Compound; Space group; Functional; Optical dielectric constant (real part, 633 nm); Imaginary permittivity ε″ at 633 nm
Ni₅GaBi; P4/mmm; r2SCAN; -12; 20